Within SevenNet-0 (machine-learned potential), Y6LaSbO12 (space group No. 148) (remark: doubtful: the cell and its end members may not have kept one structure) is found to have an energy relative to the composition-weighted average of Y3SbO6 and Y3LaO6 in their R-3 forms of 8.608 meV/atom.